{"compound": "MnNiPdSe6", "space_group": "P312", "method": "r2SCAN+rVV10", "remark": "not the ground state; without LO-TO splitting", "top zone-centre optical mode [cm^-1]": 277}
{"compound": "Ca2O3Zn", "space_group": "Immm", "system": "in the Sr2ZnO3 lattice", "method": "DFT-r2SCAN", "remark": "without LO-TO splitting", "top zone-centre optical mode [cm^-1]": 529}
{"compound": "HfO8Sn3", "space_group": "Cmmm", "method": "DFT-r2SCAN", "remark": "without LO-TO splitting", "top zone-centre optical mode [cm^-1]": 773}
{"compound": "La2Se4Sn", "space_group": "C2/m", "system": "in the Y2SnSe4 lattice", "method": "DFT-PBEsol", "remark": "without LO-TO splitting", "top zone-centre optical mode [cm^-1]": 203}
{"compound": "HfRuI6", "space_group": "P-31m", "system": "+1.5% biaxial strain in the (0001) plane", "method": "DFT (LDA)", "remark": "without LO-TO splitting", "top zone-centre optical mode [cm^-1]": 215}
{"compound": "wurtzite MgSe", "system": "(10-10) plane strained biaxially by -3%", "method": "DFT-HSE06", "remark": "without LO-TO splitting", "top zone-centre optical mode [cm^-1]": 299}
{"compound": "Br4FeLi", "space_group": "I-4", "system": "in the LiFeCl4 lattice", "method": "DFT-PBEsol", "remark": "without LO-TO splitting", "top zone-centre optical mode [cm^-1]": 336}
{"compound": "P4Ru6Ti", "space_group": "P-6m2", "method": "DFT-PBEsol", "remark": "without LO-TO splitting", "top zone-centre optical mode [cm^-1]": 484}